DFT results

According to DFT (r2SCAN), an added Ag atom in a-Ru46W28N26 (relaxed from the largest voids, mean over sites) (remark: this method missed its lab check; a learned potential made the glass; the glass settled further at some sites; single hops understate the barrier to diffusion) has a lowest barrier for a single hop of 2.03 eV and a solution energy at the easiest hop's saddle against bulk Ag of 3.25 eV.
According to LAK on r2SCAN geometries, an O atom (neighbours Ga at 1.91 Å (which has 4 O), Ga at 1.97 Å (4 O), Ga at 2.09 Å (5 O), Zn at 2.25 Å (4 O); 2.0 Å from the defect) at an O vacancy (charge +2; the missing O was bonded to 2 Ga and 1 Zn; nearest metals Zn at 1.9 Å, Ga at 1.9 Å, Ga at 3.0 Å, Zn at 3.3 Å and Ga at 3.5 Å) in amorphous Ga-Zn mixed oxide with a molar Ga-to-Zn ratio of 2:1 (remark: such values missed their lab check; a learned potential made the glass) has an electric quadrupole coupling constant C_Q of the O-17 nucleus of -2.98 MHz and a quadrupolar asymmetry of 0.28.
At the HISS level, a regular O atom near the interface of Al2O3 on cation-terminated In0.5Ga0.5As(001) (1.0 Å into the amorphous Al2O3 from interface 1, the upper cation-terminated (001) face of In0.5Ga0.5As against Al2O3, total charge +1, reaction: H in a bond of the channel → H on the interface's O) (remark: one path at one site in one model; not checked against measurements) shows a forward reaction barrier of 0.49 eV, a reverse barrier of 1.64 eV and a reaction energy of -1.15 eV.
According to RPBE, a single Bi adatom on the bare W termination of WC(0001) (remark: the same calculation in r2SCAN+rVV10 missed its lab check on barriers) has an Ed (hopping, easiest direction) of 0.390 eV.